First-principles data

With PET-OMat-S (machine-learned potential), we obtain for Co8Mo in I4/mmm an atomic volume of 11 Å3/atom.

With r2SCAN-L, we obtain for Al6Ga2Ru in P-62m a D(E) averaged from about 0.2 eV below to about 0.2 eV above EF of 0.250 states/eV per atom.

Calculations on AlLa7 in Fm-3m with mBEEF yield an atomic volume of 32 Å3/atom.

With MS-PBEl, we obtain for CuGeInO4 in I-4 a D(E) averaged from about 0.2 eV below to about 0.2 eV above EF of 0.634 states/eV per atom.

Calculations on AgCa2IO6 in R3 (+4.5% axial strain in the [1-100] direction) with evGW0@r2SCAN yield a theoretical band gap Eg of 3.6 eV.

With PBEsol, we obtain for CsLuTe2 in R-3m a lowest Γ-point phonon frequency excluding acoustic modes (imaginary reported as negative) of 51.14 cm^-1, an orientationally averaged electronic relative permittivity εr,∞ of 7.048, a directionally averaged long-wavelength refractive index of 2.655 and a birefringence Δn (ne − no) of -0.337.

Calculations on KSbTe2 in R-3m with r²SCAN (remark: without LO-TO splitting) yield an ω_max(Γ) of 155 cm^-1.

Calculations on Pb4Se2Te3Zn in R3m with HISS yield a theoretical minimum direct energy gap of 1.323 eV and a mh* (harmonic average over directions) of 0.917 mₑ.

Calculations on CaMo2O8Sr in I-4 with PET-OMAD-S (machine-learned potential) yield a B0 of 75 GPa.

With PET-OMAD-S (machine-learned potential), we obtain for Heusler Cu2InZr (6 GPa) a longitudinal sound velocity vl (polycrystalline) of 4.949 km/s, a polycrystalline shear wave velocity of 2.480 km/s and a Debye temperature from elastic constants of 334.0 K.

With LDA, we obtain for Ag2Au in I4/mmm (+3% biaxial strain in the (001) plane) an atomic volume of 16 Å3/atom.

Calculations on MgV5 in Cmmm with HSE06 (remark: without LO-TO splitting) yield an ω_max(Γ) of 377 cm^-1.

With PET-OMat-S (machine-learned potential), we obtain for CGeTa2 in R3m (remark: without LO-TO splitting) an ω_max(Γ) of 624 cm^-1.

Calculations on Pd2Sc2Zn in Immm with MACE-MPA-0 (machine-learned potential) yield a lowest Γ-point phonon frequency excluding acoustic modes (imaginary reported as negative) of 61.50 cm^-1.

With PBEsol, we obtain for InAl3P2Sb2 in R3m (+1% biaxial strain in the (0001) plane) (remark: without LO-TO splitting) an ω_max(Γ) of 421 cm^-1.

With PBEsol, we obtain for AlInSb2 in P-4m2 (under biaxial strain of +2% in the (001) plane, other dimensions fixed) a theoretical minimum direct energy gap of 0.266 eV.

With PET-OMat-S (machine-learned potential), we obtain for BaGaZn in C2/m a B0 of 28 GPa.

Calculations on LaMnSi in P4/nmm with LDA (remark: doubtful: it includes the strain energy of another functional's geometry) yield a formation energy of -0.4 eV/atom.

With r2SCAN0, we obtain for Zn2SeTe in R3m (+2% biaxial strain in the (0001) plane) a theoretical minimum direct energy gap of 2.455 eV. When unstrained ZnSe0.5Te0.5 (alloy, F-43m) is measured, the band gap is 2.12 eV.

Calculations on LaO4Sr in Cm with PBEsol (remark: doubtful: the average over energy may be far from the value at the Fermi level itself, and can even change the other way) yield a D(E) averaged from about 0.2 eV below to about 0.2 eV above EF of 1.115 states/eV per atom.

With r2SCAN+D3(BJ), we obtain for vanadium pentasulfide in P21/m (-0.5% biaxial strain parallel to (001)) a strain energy of 0.375 meV atom⁻¹ and a mean in-plane stress σ∥ (positive = tensile) of -0.607 GPa.

With r²SCAN, we obtain for Br4InK3 in I4/mmm (+3.6% biaxial strain parallel to (001)) a strain energy of 10.74 meV atom⁻¹ and a mean in-plane stress σ∥ (positive = tensile) of 1.187 GPa.

Calculations on Cu5Ru in Cmmm with MACE-MPA-0 (machine-learned potential) yield a Hill-averaged shear modulus GH of 53.06 GPa, a Young's modulus (Voigt–Reuss–Hill average) of 142.1 GPa, a Poisson's ratio νH in the Hill approximation of 0.339, a longitudinal sound velocity vl (polycrystalline) of 4.836 km/s, a polycrystalline shear wave velocity of 2.385 km/s and a Debye temperature from elastic constants of 344.2 K.

With r2SCAN+rVV10+SOC, we obtain for BiLaNa2S3Te in Pm (+1% axial strain in the [001] direction) a strain energy of 0.458 meV atom⁻¹ and a σ_uniaxial (tensile > 0) of 0.555 GPa.